Computed values

## the reaction CH2C* → CH2* + C* on Ru(0001)
RPBE//rev-vdW-DF2 results
remark: not checked against measurements
reaction energy (each species adsorbed separately): 0.34 eV

## pristine Mo(110), reaction [C4H4N]* + MoO2Cl2 → Cl* + [C4H4N]MoO2Cl* at a full inhibitor layer of pyrrole (bound by pyrrole → C4H4N* + ½ H2; 4.6 per nm²), slab cell with a surface area of 1.54 nm²
rev-vdW-DF2//r2SCAN+rVV10 results
remark: not checked against measurements
reaction energy (from the separated reactants to the adsorbed products): -0.34 eV

## a-Al$_2$O$_3$ with a surface OH coverage of 7.2 per nm², reaction [C5H5N]* + Mo(CO)6 → [C5H5N]Mo(CO)5* + CO at a full inhibitor layer of pyridine (bound by pyridine → pyridine*; 0.9 per nm²), slab cell with a surface area of 1.11 nm²
ωB97M-V//r2SCAN+rVV10 results
remark: not checked against measurements; a product has no bond to the surface, and might desorb; one patch of a glass that a learned potential made; other bonds change too; the slab has a lower form
reaction energy (from the separated reactants to the adsorbed products): 0.39 eV
reaction energy (from the separated reactants to the separated products): 0.68 eV

## amorphous SiO2 with 4.1 OH per nm², reaction O-H* + MoCl5 → O-MoCl4* + HCl at a full inhibitor layer of (3-aminopropyl)triethoxysilane (bound by APTES + H* → SiC7H18NO2* + C2H6O; 1.4 per nm²), less one molecule per cell,, 1.45 nm² cell
optB88-vdW//r2SCAN+rVV10 results
remark: not checked against measurements; one patch of a glass that a learned potential made; the separated products may be too high; the slab has a lower form
reaction energy (from the separated reactants to the separated products): -0.54 eV

## pristine W(110), reaction Si(nPr)(OMe)3 → Si(nPr)(OMe)2* + OMe* (Si(nPr)(OMe)3 = trimethoxy(propyl)silane), slab cell with a surface area of 1.13 nm²
rev-vdW-DF2//r2SCAN+rVV10 results
remark: not checked against measurements
reaction energy (from the separated reactants to the adsorbed products, with the surface annealed): -2.73 eV

## reaction Rh(CH2CHCHCH2)(Cp)* → Rh(Cp)* + CH2CHCHCH2* on Rh(111)
optB88-vdW//rev-vdW-DF2 results
remark: this method puts whole depositions too far uphill
reaction energy (each species adsorbed separately): -0.59 eV

## SiI$_3$N(CH$_3$)$_2$(a) → SiI$_2$N(CH$_3$)$_2$(a) + I(a) on the Si-terminated (112) face of the tetragonal polymorph of WSi$_2$
r2SCAN+rVV10//rev-vdW-DF2 results
remark: not checked against measurements
reaction energy (each species adsorbed separately): -1.93 eV

## clean TiN(100), reaction Mo(PhEt)2 → C16H19Mo* + H* (by C-H scission, on the surface's metal atoms; Mo(PhEt)2 = bis(ethylbenzene)molybdenum) at a full inhibitor layer of trimethoxy(propyl)silane (bound by Si(nPr)(OMe)3 → SiC5H13O2* + CH3O*; 1.7 per nm²), less one molecule per cell,, slab cell with a surface area of 1.78 nm²
r2SCAN+rVV10 results
remark: not checked against measurements; its electronic state is in doubt
reaction energy (from the separated reactants to the adsorbed products): -1.31 eV

## CNH* → NH* + C* on Al-terminated Al$_3$Ti(110)
RPBE//rev-vdW-DF2 results
remark: not checked against measurements
reaction energy (each species adsorbed separately): -0.69 eV

## H-passivated Si(110), reaction H* + H* → H2(g) (recombinative desorption) at two bonded surface atoms (Si-H and Si-H), lateral cell area of 1.25 nm²
HSE06-D3(BJ)//r2SCAN+rVV10 with a CCSD(T) cluster correction results
remark: not checked against measurements
reaction energy (to the separated products): 2.27 eV
reaction energy (to the adsorbed products, before desorption): 2.21 eV
desorption energy of the gaseous product: 0.06 eV

## decomposition of surface-bound SiH$_2$F$_2$ to surface-bound SiHF$_2$ and hydrogen adatom on Ir(211)
r2SCAN+rVV10//rev-vdW-DF2 results
remark: not checked against measurements
reaction energy (each species adsorbed separately): -2.12 eV

## reaction Al(N(CH3)2)2* + TiCpCl3* → Al(N(CH3)2)2Cl* + TiCpCl2* on Al-terminated γ-TiAl(110)
rev-vdW-DF2 results
remark: this method puts whole depositions too far uphill
reaction energy (each species adsorbed separately): -1.18 eV

## pristine Cu(111), reaction HfCp2Me2 → C12H15Hf* + H* (by C-H scission; HfCp2Me2 = bis(cyclopentadienyl)dimethylhafnium), slab cell with a surface area of 0.88 nm²
r2SCAN+rVV10 results
remark: not checked against measurements
reaction energy (from the separated reactants to the adsorbed products, with the surface annealed): -0.82 eV

## the reaction AlH(CH3)2Cl* → Al(CH3)2Cl* + H* on Al-terminated Al3Ta(110)
r2SCAN+rVV10//rev-vdW-DF2 results
remark: this method puts whole depositions too far uphill
reaction energy (each species adsorbed separately): -0.07 eV